First-principles data

Q: What does RPBE at r2SCAN's lattice give for substitutional C paired with substitutional Al in c-Si (charge -1, C3v symmetry, local vibrational mode: the 2nd highest of 2)?
A: The harmonic vibrational frequency (64-site supercell, single k-point) is 580 cm^-1.